DFT results

Formula & Space group & Case & Theory & Result & measured \\
\hline
Fe2P-type hafnia & - & compare: structure & PBE against the same structure & energy with respect to the lower-energy polymorph reported for the trial (PBE) 172 meV per atom & - \\
sodium selenite (Na₂SeO₃) & No. 173 & - & GGA-PBE & ΔH_f -1.42 eV per atom & Na2SeO3 (P21/c): formation enthalpy = -959.62 kJ/mol (single crystal, 298.15 K, solution calorimetry) \\
Na2Hg(CO3)2 & R-3 & - & HSE & V/N 12.1 Å^3/atom & - \\
Fe2WO6 & Pbcn & - & r2SCAN+rVV10 & ΔH_f -1.99 eV per atom & - \\
TlKCl₂ & No. 123 & gap: HSE06, wavelength: 589, thickness: 500 & r2SCAN+rVV10 with independent particles and HSE06's gap & electronic contribution to the relative permittivity at the independent-particle level 3.46 & - \\
BiCsTe₂ & No. 164 & - & HSE & theoretical E_g^dir 1.80 eV & - \\
MnNaB₂O₅ & No. 1 & - & r2SCAN+U & V/N 10.6 Å^3/atom & - \\
CsAlS2 & I-42d & - & GGA-PBE & ΔH_f -1.25 eV per atom & - \\
IrMo₆ & No. 148 & - & r²SCAN & modulus of rigidity 106 GPa; Young's modulus 284 GPa & - \\
Ba2VSeS4 & P-1 & - & HSE & theoretical VBM–CBM gap 2.02 eV & - \\
Mn5CH3 & Cmcm & - & GGA-PBEsol & mass density 7.74 g/cc; total DOS at the Fermi energy 0.63 per eV per atom & - \\
ZnPtCa₂ & No. 31 & - & r²SCAN & mass density 5.82 g/cc; energy relative to competing phases 3 meV per atom; cohesive energy (E_coh) 3.54 eV per atom; total DOS at the Fermi energy 0.51 per eV per atom & - \\
Hf3TiO8 & P1 & - & r2SCANh & theoretical E_g^dir 4.57 eV; mass density 8.81 g/cc; energy relative to competing phases 24 meV per atom & - \\
CrWSi4N8 & P-6m2 & - & HSE & theoretical VBM–CBM gap 0.05 eV & - \\
InYb₂Ge₂ & No. 127 & - & r²SCAN & ΔH_f -0.72 eV per atom & - \\
TiPt8 & I4/mmm & - & GGA-PBE & mass density 19.17 g/cc; energy relative to competing phases -57 meV per atom; cohesive energy (E_coh) 5.96 eV per atom; total DOS at the Fermi energy 1.02 per eV per atom & - \\